LiTlSnF4 in P21/m by r2SCAN shifted to the HSE06 gap → index of refraction at 31° to the a-axis for a wavelength of 589 nm 1.82, principal index of refraction at λ = 589 nm with vibration direction 18° from c 1.89, nb(589 nm) 2.00
Hf2NbMn in P4/mmm by r2SCAN → hafnium 5d occupation number per atom 3.1, band center ε_5d − EF of occupied Hf states -1.67 eV, niobium 4d occupation number per atom 4.5, band center ε_4d − EF of occupied Nb states -1.35 eV, manganese 3d occupation number per atom 5.5, band center ε_3d − EF of occupied Mn states -2.92 eV
Y2GaAs in Cmcm by r2SCAN → absorptive part ε2 of the interband dielectric function averaged from 800 to 2500 nm 10
Mn2RhIr in I4/mmm by r2SCAN → density of states at the Fermi energy including spin-orbit interaction 0.63 per eV per atom, cohesive energy with SOC 4.97 eV per atom